Simulation summary

1. Ge4S2SeTe [R3m], R3m order with 40% unlike pairs: r²SCAN energy relative to the R3m order with 20% unlike pairs -0.899 meV/atom
2. Zn2Be2MgS5 [R3m], R3m order with 10% unlike pairs: CHGNet 0.3.0 (machine-learned potential) energy relative to the R3m order with 20% unlike pairs 1.217 meV/atom
3. ZnHgMg2S4 [R3m], R3m order with 30% unlike pairs: r²SCAN energy relative to the R3m order with 20% unlike pairs 0.365 meV/atom
4. ScIn2Al2N5 [R3m], R3m order with 40% unlike pairs: r²SCAN energy relative to the R3m order with 20% unlike pairs -9.036 meV/atom
5. Al2GaB2Sb5 [R3m], R3m order with 10% unlike pairs: PET-OMAD-S (machine-learned potential) energy relative to the R3m order with 20% unlike pairs 1.506 meV/atom
6. Pb4SSe2Te [R3m], R3m order with 10% unlike pairs: GGA-PBEsol energy relative to the R3m order with 20% unlike pairs 0.659 meV/atom
7. W2S3Se [R3m], R3m order with 15% unlike pairs: rVV10 energy relative to the R3m order with 20% unlike pairs 1.140 meV/atom
8. Zn2HgCd2Te5 [R3m], R3m order with 40% unlike pairs: Stillinger-Weber (force field) energy relative to the R3m order with 20% unlike pairs -0.113 meV/atom
9. Sn2Cd2MgSe5 [R-3m], R-3m order with 40% unlike pairs: optPBE-vdW (remark: doubtful: it includes the strain energy of another functional's geometry) energy relative to the R3m order with 20% unlike pairs 1.997 meV/atom